DFT results

| compound | symmetry | case | functional | remark | result |
|---|---|---|---|---|---|
| BaRh2Sb | R-3m, #166 | Ge(Sb), 1/8 substitution | MACE-MPA-0 (machine-learned potential) | - | substitution energy 0.22 eV |
| Cr3Fe3GeAs2 | P-62m | (10-10) surface, 5.1 Å film | DFT-PBEsol | doubtful | net magnetic moment 1.37 μB/atom |
| Cr2MoN4Nb2W3 | I4mm, #107 | - | DFT-PBEsol | - | net magnetic moment 0.26 μB/atom |
| Sc2Fe2CSn2 | C2/m | (010) surface, 5.1 Å film | vdW-DF | - | net magnetic moment 0.42 μB/atom |
| AsBa4Ge4Se15Sr4 | Cm, #8 | - | LAK | - | calculated widest gap near the Fermi level 1.236 eV; calculated gap between filled and empty levels 0.705 eV |
| CsRbPdSe2 | Imm2 | (100) surface, 7.6 Å film | rev-vdW-DF2 | doubtful: it includes the strain energy of another functional's geometry | surface energy 0.66 J/m2 |
| ScZrSnC | P63mc | (10-10) surface, 11.6 Å film | DFT-PBEsol | - | work function 3.32 eV |
| Cd4SSe3 | Amm2, #38 | neutral V(Cd) (next to 2 S and 2 Se), 32-atom supercell, referenced to the pure elements | DFT-r2SCAN | - | formation energy 4.09 eV |
| Al5Co4Zn | P4/mmm, #123 | - | vdW-DF | - | density of states within about 0.2 eV of the Fermi level 0.515 states/eV per atom |
| NiRu3Sc2 | R-3m, #166 | neutral O(i), 24-atom supercell, referenced to the pure elements | DFT-PBEsol | - | formation energy -1.55 eV |
| CaSc2Se4Y | P2/m, #10 | Pb(Ca), 1/4 substitution | PET-MAD-S 1.6 (machine-learned potential) | - | substitution energy 3.78 eV |
| AgNCO | Cmcm | Ti substituting for Ag, 8.33% Ti | rVV10 | doubtful: the moment doesn't fit the electron count, so bands are partly filled on this k-mesh | net spin moment of the cell 1.444 μB; largest spin moment on one atom 0.970 μB |
| Pt4Rb2S5Se | Cm, #8 | - | DFT-HSE06 | - | mean distance from Se to its 3 nearest neighbours 2.459 Å; mean distance from S to its 3 nearest neighbours 2.351 Å |
| Cd2In2O5(11-20) surface | R3m, #160 | 5.3-Å-thick slab | r2SCAN+D3(BJ) | - | electron affinity 4.59 eV |
| MoSe8TaW2 | P-6m2, #187 | neutral V(Se) (site 2 of 4), 36-atom host supercell | DFT-HSE06 | - | density of states within about 0.4 eV of the Fermi level 0.175 states/eV per atom |
| Be3O4Zn(100) surface | I-42m, #121 | 8.0-Å-thick slab | DFT-PBEsol | - | surface energy 3.13 J/m2 |
| Pt2SnBi | P-6m2 | - | DFT-HSE06 | - | density of states within about 0.2 eV of the Fermi level 0.320 states/eV per atom; mean Fermi velocity 10.49 10⁵ m/s |
| AsCuSr(11-20) surface | P-6m2, #187 | 6.2-Å-thick slab | DFT-r2SCAN | - | electron affinity 3.33 eV |
| C5Hf4Nb(100) surface | I4/m, #87 | 10.8-Å-thick slab | DFT-PBEsol | - | surface energy 2.64 J/m2 |
| O3ReSr(110) surface | C2/m, #12 | 15.6-Å-thick slab | DFT-HSE06 | - | calculated band gap 1.72 eV |
| MgTi3C | Pm-3m | Sn substituting for Mg, 1 in 8 | DFT-r2SCAN | - | lattice constant a 4.243 Å; mean distance from the doped site to its 12 nearest neighbours 2.993 Å; change in volume per atom -0.301 % |
| magnesium orthovanadate (Mg3V2O8) | Cmce, #64 | - | DFT (LDA) | doubtful: it includes the strain energy of another functional's geometry | formation energy -2.95 eV/atom |
| AlGaGe2Se2 | P2/m | - | rVV10 | - | bulk modulus 36 GPa |
| strontium orthostannate (Sr2SnO4) | Cmce, #64 | vanadium incorporated on the Sn sublattice, 1/4 substitution | TASK | - | net spin moment of the cell 1 μB; largest spin moment on one atom 1.067 μB |
| Al6As18GaIn11 | P1, #1 | - | SOGGA | - | calculated widest gap near the Fermi level 0.263 eV; calculated gap between filled and empty levels 0.263 eV |
| Ba3In2AsP3 | Cm | - | DFT-PBEsol | - | formation energy -0.79 eV/atom |
| Au4CrPd4 | I4/mmm, #139 | - | DFT-PBEsol | not the ground state | formation energy -0.07 eV/atom |
| HfTe4Ti | P2/m, #10 | free-standing 2D crystal, 3 layers thick | optB86b-vdW | - | work function 5.05 eV |
| FeTaTe2 | P3m1, #156 | - | rVV10 | - | elastic constant C12 71.84 GPa; elastic constant C13 15.90 GPa; elastic constant C33 44.60 GPa; elastic constant C44 6.57 GPa; largest spin moment on one atom 0.952 μB; Poisson's ratio (Hill average) 0.335 |
| Au2InNi | - | (100) thin film, ~8 Å slab cut parallel to {110} of the tetragonal parent structure, with Sn occupying the outermost In sites | WC | doubtful | density of states within about 0.2 eV of the Fermi level 0.483 states/eV per atom |
| manganese gallate (MnGa2O4) | C2/m, #12 | (110) face, 8.6-Å-thick slab | N12 | not the ground state; doubtful: it includes the strain energy of another functional's geometry | surface energy 0.82 J/m2 |
| Sc2Pt4ZnSi3 | P-4m2 | neutral Zn-on-Si antisite (8-fold site), 30-atom cell, from the pure elements | DFT-r2SCAN | - | formation energy 0.52 eV |